Relaxed structures from a DFT study of vanadium (V, which isn't a vacancy) on In's site in InAl7N8 (Cm)

They can include metastable forms and reference structures, such as a clean host or a free molecule. Learned potentials proposed many of the starting structures, and made any amorphous part.

A periodic cell (Al28In3N32V, charge +2), relaxed in HSE06:
64
Lattice="-5.0701 6.3149 5.4776 5.0701 6.3149 -5.4776 -5.1002 6.3149 -5.4806" pbc="T T T"
Al -0.01 11.071 -8.183
N -0.717 9.505 -7.462
Al -2.608 9.49 -7.32
Al -2.526 12.63 -7.302
N -0.599 12.63 -7.284
Al -2.609 15.77 -7.32
V -5.098 6.316 -5.469
N -3.282 6.314 -5.471
Al -0.057 6.315 -5.454
N 1.888 6.315 -5.452
Al -5.087 9.483 -5.491
N -3.16 9.484 -5.46
In -0.012 9.482 -5.481
N 2.118 9.451 -5.461
In -5.094 12.629 -5.477
N -2.985 12.63 -5.473
Al -5.087 15.777 -5.491
N -3.161 15.775 -5.461
Al -0.018 12.629 -5.418
N -5.659 7.794 -4.599
N -5.658 17.466 -4.6
N -0.723 7.778 -4.499
Al -2.593 7.93 -4.511
Al 2.507 7.866 -4.545
N -5.737 10.904 -4.469
Al -2.542 11.069 -4.516
Al -2.542 14.191 -4.515
N -5.736 14.355 -4.469
N -0.656 11.174 -4.42
N -3.189 4.717 -2.712
Al -0.028 4.767 -2.748
N 1.912 4.759 -2.746
Al -5.08 7.874 -2.705
N -3.189 7.912 -2.712
Al -0.028 7.863 -2.748
N 1.912 7.87 -2.745
Al -5.102 11.028 -2.719
Al 0.015 11.03 -2.695
N -3.166 11.052 -2.697
Al -5.102 14.232 -2.719
N -3.166 14.207 -2.697
N -0.706 6.315 -1.957
N -5.787 9.439 -1.984
Al -7.629 12.63 -1.868
Al -2.5 3.154 -1.822
N -0.578 3.169 -1.823
Al -2.591 6.315 -1.82
Al -2.501 9.476 -1.821
N -0.579 9.46 -1.823
N -5.716 12.63 -1.809
Al -2.634 12.63 -1.791
N -0.611 12.629 -1.692
N -3.135 6.315 0.033
In -5.082 9.462 -0.004
N -2.952 9.493 0.017
Al -2.563 11.079 0.933
Al -2.521 4.726 0.952
Al -2.521 7.904 0.952
Al -7.662 11.014 0.967
N -5.792 11.166 0.979
N -5.726 7.771 1.057
N -3.163 4.744 2.767
Al -5.056 7.914 2.783
N -3.163 7.886 2.767

A periodic cell (Al28In3N32V, charge +1, net moment 1 μB), relaxed in HSE06:
64
Lattice="-5.0701 6.3149 5.4776 5.0701 6.3149 -5.4776 -5.1002 6.3149 -5.4806" pbc="T T T"
Al -0.021 11.061 -8.217
N -0.72 9.498 -7.466
Al -2.613 9.484 -7.324
Al -2.521 12.629 -7.315
N -0.595 12.629 -7.298
Al -2.611 15.776 -7.324
N -3.212 6.318 -5.465
Al -0.045 6.314 -5.457
N 1.904 6.316 -5.457
V 5.054 6.318 -5.466
Al -5.093 9.475 -5.485
N -3.156 9.483 -5.466
In -0.008 9.48 -5.491
N 2.117 9.456 -5.469
In -5.09 12.63 -5.49
N -2.981 12.63 -5.484
Al -5.093 15.785 -5.484
N -3.155 15.777 -5.466
Al -0.023 12.629 -5.433
N -5.663 7.862 -4.583
N -5.673 17.399 -4.591
N -0.707 7.781 -4.5
Al -2.588 7.903 -4.527
Al 2.542 7.873 -4.548
N -5.74 10.918 -4.477
Al -2.543 11.063 -4.525
Al -2.543 14.197 -4.525
N -5.741 14.342 -4.478
N -0.657 11.169 -4.441
Al -0.025 4.76 -2.752
Al -0.023 7.868 -2.753
N -3.189 4.716 -2.717
N 1.91 4.757 -2.747
Al -5.088 7.884 -2.733
N -3.187 7.914 -2.716
N 1.913 7.872 -2.748
Al -5.103 11.033 -2.726
N -3.173 11.046 -2.71
Al 0.001 11.058 -2.7
Al -5.104 14.227 -2.728
N -3.175 14.213 -2.71
N -0.708 6.315 -1.967
N -5.789 9.448 -1.986
Al -2.5 3.156 -1.831
N -0.577 3.165 -1.832
Al -2.597 6.314 -1.83
Al -2.498 9.475 -1.83
N -0.575 9.462 -1.832
Al -7.635 12.631 -1.833
N -5.708 12.63 -1.815
Al -2.607 12.63 -1.809
N -0.655 12.623 -1.763
N -3.139 6.314 0.025
In -5.079 9.464 -0.01
N -2.955 9.488 0.008
Al -2.533 11.072 0.93
Al -2.524 4.728 0.951
N -5.728 7.773 1.039
Al -2.525 7.901 0.95
Al -7.662 11.045 0.95
N -5.78 11.164 0.978
N -3.165 4.748 2.763
Al -5.072 7.881 2.781
N -3.168 7.882 2.762

A periodic cell (Al28In3N32V, net moment 2 μB), relaxed in HSE06:
64
Lattice="-5.0701 6.3149 5.4776 5.0701 6.3149 -5.4776 -5.1002 6.3149 -5.4806" pbc="T T T"
Al -0.028 11.049 -8.218
N -0.726 9.485 -7.445
Al -2.619 9.479 -7.312
Al -2.518 12.63 -7.306
N -0.595 12.63 -7.29
Al -2.619 15.78 -7.312
N -3.12 6.315 -5.471
N 1.916 6.315 -5.452
V 5.048 6.315 -5.475
Al -5.111 9.455 -5.452
N -3.162 9.479 -5.456
In -0.006 9.475 -5.482
N 2.11 9.465 -5.467
In -5.089 12.63 -5.484
N -2.981 12.63 -5.473
Al -5.111 15.805 -5.452
N -3.162 15.78 -5.456
Al -0.039 6.315 -5.444
Al -0.03 12.63 -5.434
N -0.693 7.784 -4.481
N -5.706 7.913 -4.524
Al -2.586 7.879 -4.535
Al 2.559 7.883 -4.535
N -5.744 10.929 -4.471
Al -2.545 11.054 -4.521
Al -2.544 14.205 -4.521
N -5.744 14.331 -4.471
N -5.706 17.347 -4.524
N -0.661 11.164 -4.45
N -3.186 4.716 -2.711
Al -0.023 4.756 -2.737
N 1.905 4.757 -2.729
Al -5.098 7.896 -2.74
N -3.185 7.913 -2.711
Al -0.023 7.873 -2.737
N 1.905 7.873 -2.729
Al -5.105 11.034 -2.72
N -3.179 11.042 -2.708
Al -0.012 11.074 -2.699
Al -5.106 14.225 -2.72
N -3.18 14.217 -2.708
N -0.712 6.315 -1.958
N -5.796 9.459 -1.967
Al -2.5 3.157 -1.826
N -0.578 3.163 -1.82
Al -2.605 6.315 -1.827
Al -2.5 9.473 -1.826
N -0.578 9.466 -1.82
Al -7.626 12.63 -1.81
N -5.691 12.63 -1.811
Al -2.583 12.63 -1.812
N -0.669 12.63 -1.846
N -3.144 6.315 0.03
In -5.076 9.47 -0.004
N -2.961 9.479 0.011
Al -7.656 11.065 0.942
Al -2.511 11.062 0.943
Al -2.528 4.731 0.958
N -5.731 7.781 1.028
Al -2.527 7.899 0.958
N -5.764 11.161 0.997
N -3.168 4.748 2.765
Al -5.082 7.871 2.779
N -3.168 7.882 2.765

A periodic cell (Al28In3N32V, charge -1, net moment 3 μB), relaxed in HSE06:
64
Lattice="-5.0701 6.3149 5.4776 5.0701 6.3149 -5.4776 -5.1002 6.3149 -5.4806" pbc="T T T"
Al -0.032 11.058 -8.227
N -0.725 9.48 -7.433
Al -2.617 9.475 -7.306
Al -2.514 12.629 -7.302
N -0.597 12.63 -7.273
Al -2.617 15.784 -7.306
N -3.027 6.316 -5.482
N 1.918 6.315 -5.453
N -3.163 9.477 -5.453
In -0.002 9.466 -5.482
N 2.108 9.465 -5.469
In -5.084 12.63 -5.483
N -2.978 12.629 -5.466
N -3.163 15.782 -5.453
Al -0.05 6.315 -5.443
Al -5.118 9.43 -5.436
Al -0.032 12.629 -5.43
Al -5.118 15.833 -5.437
N -0.684 7.786 -4.468
Al -2.59 7.862 -4.54
Al 2.571 7.884 -4.522
N -5.737 7.962 -4.471
N -5.743 10.936 -4.477
Al -2.541 11.048 -4.521
N -0.659 11.152 -4.461
Al -2.542 14.212 -4.521
N -5.743 14.325 -4.478
N -5.739 17.296 -4.469
Al -5.102 7.887 -2.75
N -3.182 4.717 -2.706
Al -0.025 4.753 -2.728
N 1.896 4.757 -2.712
N -3.182 7.912 -2.706
Al -0.025 7.876 -2.728
N 1.896 7.872 -2.713
Al -5.108 11.028 -2.726
N -3.186 11.034 -2.713
Al -0.01 11.078 -2.702
Al -5.108 14.231 -2.726
N -3.186 14.226 -2.713
N -0.714 6.315 -1.952
N -5.795 9.464 -1.957
N -0.708 12.631 -1.951
Al -2.499 3.159 -1.826
N -0.58 3.161 -1.817
Al -2.608 6.315 -1.829
Al -2.5 9.471 -1.825
N -0.581 9.468 -1.817
Al -7.619 12.629 -1.802
N -5.674 12.63 -1.825
Al -2.59 12.63 -1.826
V -0.036 12.627 -0.068
N -3.144 6.315 0.031
In -5.073 9.479 -0.005
N -2.963 9.479 0.009
Al -7.661 11.084 0.936
Al -2.524 4.728 0.954
N -5.73 7.793 1.015
Al -2.524 7.902 0.954
Al -2.5 11.06 0.956
N -5.755 11.159 1.009
N -3.162 4.746 2.755
Al -5.081 7.867 2.772
N -3.162 7.883 2.756

A periodic cell (Al28In3N32V, charge -2, net moment 4 μB), relaxed in HSE06 with forces of up to 0.10 eV/Å left:
64
Lattice="-5.0701 6.3149 5.4776 5.0701 6.3149 -5.4776 -5.1002 6.3149 -5.4806" pbc="T T T"
Al -0.049 11.06 -8.223
N -0.729 9.484 -7.427
Al -2.618 9.47 -7.306
Al -2.515 12.63 -7.292
N -0.598 12.629 -7.253
Al -2.62 15.789 -7.307
N 1.876 6.315 -5.454
Al -5.107 9.353 -5.465
In -0.001 9.479 -5.47
N 2.106 9.457 -5.476
In -5.085 12.631 -5.478
N -2.975 12.629 -5.457
Al -5.106 15.912 -5.468
N -2.922 6.315 -5.445
Al -0.077 6.314 -5.445
N -3.142 9.484 -5.448
Al -0.027 12.629 -5.401
N -3.141 15.775 -5.448
N -0.672 7.795 -4.463
N -5.752 7.923 -4.464
Al -2.57 7.879 -4.535
Al 2.57 7.867 -4.531
N -5.731 10.908 -4.503
Al -2.53 11.051 -4.507
Al -2.529 14.208 -4.508
N -5.731 14.355 -4.504
N -5.755 17.338 -4.459
N -0.645 11.154 -4.432
N -3.196 4.72 -2.708
Al -0.023 4.754 -2.723
N 1.896 4.759 -2.705
Al -5.12 7.884 -2.747
N -3.198 7.909 -2.709
Al -0.023 7.874 -2.724
N 1.897 7.87 -2.707
Al -5.127 11.02 -2.742
N -3.218 11.024 -2.719
Al -5.126 14.241 -2.744
N -3.218 14.236 -2.72
Al -0.011 11.092 -2.621
N -0.718 6.314 -1.951
N -5.801 9.461 -1.953
N -0.815 12.633 -1.993
Al -2.511 3.157 -1.832
N -0.603 3.185 -1.828
Al -2.611 6.315 -1.833
N -0.608 9.441 -1.83
Al -2.513 9.472 -1.831
Al -7.637 12.629 -1.793
N -5.676 12.631 -1.841
Al -2.641 12.63 -1.827
N -3.134 6.315 0.027
In -5.072 9.466 0.005
N -2.965 9.488 0.003
Al -2.509 4.717 0.944
Al -2.509 7.914 0.945
Al -7.639 11.065 0.942
Al -2.503 11.078 0.95
N -5.715 7.791 1.043
N -5.741 11.149 1.016
N -3.143 4.743 2.736
N -3.143 7.887 2.738
Al -5.081 7.852 2.851
V -4.969 6.306 5.29

A periodic cell (Al28In3N32V, charge +2), relaxed in DD-RSH-CAM with forces of up to 0.12 eV/Å left:
64
Lattice="-5.0701 6.3149 5.4776 5.0701 6.3149 -5.4776 -5.1002 6.3149 -5.4806" pbc="T T T"
Al -0.009 11.072 -8.182
N -0.717 9.507 -7.465
Al -2.607 9.491 -7.322
Al -2.526 12.63 -7.301
N -0.599 12.63 -7.283
Al -2.608 15.769 -7.322
V -5.095 6.317 -5.469
N -3.289 6.314 -5.47
Al -0.06 6.315 -5.453
N 1.885 6.315 -5.451
Al -5.086 9.484 -5.492
N -3.158 9.485 -5.46
In -0.015 9.482 -5.481
N 2.118 9.45 -5.461
In -5.096 12.629 -5.477
N -2.984 12.63 -5.473
Al -5.086 15.776 -5.492
N -3.159 15.774 -5.46
Al -0.018 12.629 -5.415
N -5.656 7.787 -4.602
N -5.655 17.474 -4.604
N -0.725 7.776 -4.498
Al -2.592 7.931 -4.509
Al 2.506 7.865 -4.547
N -5.736 10.901 -4.468
Al -2.54 11.072 -4.515
Al -2.54 14.189 -4.514
N -5.736 14.359 -4.469
N -0.656 11.176 -4.418
N -3.189 4.717 -2.711
Al -0.029 4.769 -2.749
N 1.912 4.76 -2.747
Al -5.079 7.873 -2.704
N -3.189 7.913 -2.711
Al -0.029 7.861 -2.749
N 1.912 7.87 -2.747
Al -5.103 11.025 -2.72
Al 0.016 11.028 -2.695
N -3.166 11.052 -2.697
Al -5.103 14.234 -2.72
N -3.166 14.207 -2.697
N -0.707 6.315 -1.959
N -5.788 9.438 -1.987
Al -7.631 12.63 -1.871
Al -2.5 3.153 -1.82
N -0.578 3.17 -1.823
Al -2.59 6.315 -1.821
Al -2.501 9.476 -1.819
N -0.579 9.46 -1.823
N -5.72 12.629 -1.81
Al -2.637 12.63 -1.79
N -0.607 12.629 -1.685
N -3.133 6.315 0.033
In -5.085 9.462 -0.003
N -2.952 9.494 0.018
Al -2.564 11.079 0.931
Al -2.519 4.723 0.952
Al -2.518 7.907 0.952
Al -7.662 11.013 0.969
N -5.794 11.168 0.98
N -5.725 7.768 1.06
N -3.163 4.742 2.766
Al -5.054 7.916 2.783
N -3.163 7.888 2.766

A periodic cell (Al28In3N32V, charge +1, net moment 1 μB), relaxed in DD-RSH-CAM:
64
Lattice="-5.0701 6.3149 5.4776 5.0701 6.3149 -5.4776 -5.1002 6.3149 -5.4806" pbc="T T T"
Al -0.019 11.061 -8.215
N -0.72 9.498 -7.467
Al -2.611 9.484 -7.325
Al -2.52 12.63 -7.315
N -0.595 12.63 -7.298
Al -2.611 15.775 -7.326
N -3.216 6.315 -5.464
Al -0.047 6.314 -5.456
N 1.904 6.315 -5.457
V 5.054 6.315 -5.464
Al -5.093 9.476 -5.484
N -3.153 9.483 -5.466
In -0.011 9.481 -5.489
N 2.116 9.455 -5.469
N -2.98 12.63 -5.485
Al -5.093 15.784 -5.484
N -3.153 15.776 -5.466
Al -0.023 12.63 -5.43
N -5.666 7.859 -4.59
N -5.666 17.4 -4.59
N -0.708 7.778 -4.499
Al -2.588 7.901 -4.527
Al 2.54 7.873 -4.549
N -5.741 10.915 -4.477
Al -2.541 11.065 -4.525
Al -2.541 14.195 -4.525
N -5.74 14.344 -4.477
N -0.658 11.172 -4.438
Al -0.025 4.762 -2.753
Al -0.025 7.867 -2.753
N -3.188 4.716 -2.716
N 1.912 4.757 -2.749
Al -5.089 7.884 -2.737
N -3.188 7.914 -2.717
N 1.912 7.873 -2.749
Al -5.105 11.031 -2.728
N -3.174 11.047 -2.71
Al -0.001 11.061 -2.698
Al -5.105 14.228 -2.728
N -3.174 14.212 -2.71
N -0.708 6.315 -1.969
N -5.79 9.447 -1.99
Al -2.499 3.155 -1.829
N -0.577 3.166 -1.833
Al -2.596 6.315 -1.831
Al -2.499 9.475 -1.829
N -0.577 9.463 -1.832
Al -7.637 12.63 -1.833
N -5.711 12.63 -1.815
Al -2.608 12.63 -1.809
N -0.654 12.63 -1.758
N -3.136 6.315 0.025
In 0.008 6.315 -0.009
In -5.081 9.464 -0.011
N -2.954 9.489 0.009
Al -2.53 11.072 0.929
Al -2.523 4.726 0.95
N -5.728 7.772 1.04
Al -2.523 7.904 0.95
Al -7.658 11.043 0.951
N -5.779 11.166 0.979
N -3.167 4.747 2.761
Al -5.071 7.884 2.779
N -3.167 7.883 2.761

A periodic cell (Al28In3N32V, net moment 2 μB), relaxed in DD-RSH-CAM:
64
Lattice="-5.0701 6.3149 5.4776 5.0701 6.3149 -5.4776 -5.1002 6.3149 -5.4806" pbc="T T T"
Al -0.03 11.047 -8.219
N -0.726 9.485 -7.447
Al -2.619 9.479 -7.312
Al -2.518 12.63 -7.306
N -0.596 12.63 -7.29
Al -2.619 15.78 -7.313
N -3.116 6.315 -5.471
N 1.918 6.315 -5.452
V 5.051 6.315 -5.473
N -3.161 9.479 -5.456
In -0.008 9.475 -5.482
N 2.109 9.466 -5.467
In -5.092 12.63 -5.484
N -2.981 12.63 -5.473
N -3.161 15.781 -5.456
Al -0.039 6.315 -5.443
Al -5.112 9.455 -5.45
Al -0.031 12.63 -5.433
Al -5.113 15.805 -5.45
N -0.692 7.782 -4.48
N -5.707 7.915 -4.523
Al -2.581 7.879 -4.534
Al 2.56 7.885 -4.534
N -5.745 10.927 -4.47
Al -2.543 11.056 -4.522
Al -2.543 14.203 -4.521
N -5.745 14.332 -4.47
N -5.708 17.345 -4.523
N -0.662 11.165 -4.449
N -3.186 4.716 -2.711
Al -0.023 4.757 -2.737
N 1.905 4.756 -2.729
Al -5.1 7.898 -2.742
N -3.186 7.913 -2.711
Al -0.023 7.872 -2.737
N 1.905 7.873 -2.729
Al -5.106 11.033 -2.722
N -3.18 11.043 -2.709
Al -0.014 11.075 -2.7
Al -5.106 14.227 -2.722
N -3.18 14.217 -2.709
N -0.713 6.315 -1.96
N -5.796 9.46 -1.969
Al -2.5 3.157 -1.825
N -0.579 3.163 -1.82
Al -2.605 6.315 -1.829
Al -2.5 9.473 -1.825
N -0.579 9.466 -1.82
Al -7.623 12.63 -1.811
N -5.69 12.63 -1.812
Al -2.582 12.63 -1.813
N -0.669 12.63 -1.847
N -3.143 6.315 0.03
In -5.078 9.47 -0.004
N -2.961 9.479 0.011
Al -7.651 11.066 0.943
Al -2.511 11.06 0.943
Al -2.526 4.729 0.958
N -5.732 7.779 1.028
Al -2.526 7.901 0.958
N -5.762 11.163 0.998
N -3.169 4.748 2.764
Al -5.084 7.869 2.777
N -3.169 7.882 2.764

A periodic cell (Al28In3N32V, charge -1, net moment 3 μB), relaxed in DD-RSH-CAM:
64
Lattice="-5.0701 6.3149 5.4776 5.0701 6.3149 -5.4776 -5.1002 6.3149 -5.4806" pbc="T T T"
Al -0.034 11.052 -8.228
N -0.726 9.477 -7.434
Al -2.617 9.474 -7.306
Al -2.513 12.63 -7.302
N -0.597 12.63 -7.277
Al -2.617 15.786 -7.306
N -3.013 6.315 -5.481
N 1.922 6.315 -5.453
N -3.162 9.477 -5.452
In -0.003 9.465 -5.482
N 2.107 9.468 -5.47
In -5.086 12.63 -5.485
N -2.977 12.63 -5.467
N -3.162 15.782 -5.453
Al -0.049 6.315 -5.44
Al -5.121 9.438 -5.431
Al -0.034 12.63 -5.432
Al -5.121 15.823 -5.432
N -0.681 7.785 -4.466
Al -2.584 7.86 -4.54
Al 2.573 7.889 -4.521
N -5.741 7.982 -4.464
N -5.746 10.939 -4.474
Al -2.54 11.049 -4.522
N -0.66 11.153 -4.466
Al -2.54 14.21 -4.522
N -5.746 14.32 -4.474
N -5.742 17.277 -4.464
Al -5.104 7.893 -2.75
N -3.182 4.718 -2.706
Al -0.024 4.753 -2.728
N 1.896 4.756 -2.711
N -3.182 7.912 -2.706
Al -0.024 7.876 -2.728
N 1.896 7.874 -2.711
Al -5.108 11.028 -2.726
N -3.187 11.033 -2.715
Al -0.016 11.081 -2.71
Al -5.108 14.231 -2.726
N -3.187 14.226 -2.715
N -0.715 6.315 -1.955
N -5.797 9.468 -1.957
N -0.711 12.63 -1.965
Al -2.499 3.159 -1.825
N -0.58 3.16 -1.817
Al -2.608 6.315 -1.83
Al -2.499 9.471 -1.825
N -0.581 9.47 -1.817
Al -7.614 12.63 -1.801
N -5.672 12.63 -1.824
Al -2.587 12.63 -1.829
N -3.144 6.315 0.03
In -5.074 9.48 -0.005
N -2.963 9.477 0.008
V -0.036 12.629 -0.05
Al -7.654 11.085 0.937
Al -2.525 4.728 0.955
N -5.73 7.792 1.011
Al -2.525 7.902 0.955
Al -2.498 11.055 0.957
N -5.751 11.16 1.011
N -3.165 4.747 2.756
Al -5.086 7.864 2.766
N -3.166 7.883 2.756

A periodic cell (Al28In3N32V, charge -2, net moment 4 μB), relaxed in DD-RSH-CAM:
64
Lattice="-5.0701 6.3149 5.4776 5.0701 6.3149 -5.4776 -5.1002 6.3149 -5.4806" pbc="T T T"
Al -0.049 11.059 -8.223
N -0.726 9.483 -7.427
Al -2.614 9.472 -7.306
Al -2.512 12.63 -7.29
N -0.596 12.63 -7.25
Al -2.614 15.788 -7.308
N -2.929 6.316 -5.453
N 1.872 6.314 -5.452
Al -5.106 9.354 -5.462
In -0.004 9.48 -5.468
N 2.105 9.456 -5.475
In -5.087 12.633 -5.478
N -2.974 12.629 -5.456
Al -5.104 15.914 -5.467
Al -0.082 6.315 -5.448
N -3.138 9.483 -5.448
Al -0.026 12.629 -5.396
N -3.135 15.775 -5.449
N -0.672 7.792 -4.463
N -5.756 7.93 -4.463
Al -2.569 7.873 -4.538
Al 2.57 7.867 -4.529
N -5.731 10.908 -4.503
Al -2.528 11.052 -4.507
Al -2.528 14.207 -4.508
N -5.731 14.357 -4.502
N -5.761 17.327 -4.453
N -0.646 11.155 -4.428
Al -5.12 7.883 -2.752
N -3.195 4.721 -2.709
Al -0.027 4.753 -2.725
N 1.892 4.76 -2.702
N -3.196 7.907 -2.71
Al -0.026 7.874 -2.726
N 1.894 7.868 -2.705
Al -5.123 11.018 -2.745
N -3.214 11.023 -2.718
Al -5.123 14.244 -2.745
N -3.215 14.238 -2.719
Al -0.01 11.097 -2.617
N -0.717 6.314 -1.955
N -5.796 9.46 -1.956
N -0.817 12.636 -1.996
Al -2.509 3.159 -1.83
N -0.602 3.184 -1.828
Al -2.609 6.315 -1.833
N -0.606 9.441 -1.831
Al -2.51 9.469 -1.83
Al -7.632 12.629 -1.796
N -5.676 12.63 -1.847
Al -2.638 12.631 -1.825
N -3.132 6.316 0.027
In -5.075 9.466 0.004
N -2.966 9.489 0.003
Al -2.508 4.714 0.943
Al -2.508 7.917 0.944
Al -7.639 11.071 0.939
N -5.716 7.791 1.043
Al -2.504 11.077 0.952
N -5.742 11.152 1.015
N -3.139 4.741 2.735
N -3.143 7.889 2.739
Al -5.083 7.85 2.848
V -4.989 6.301 5.299
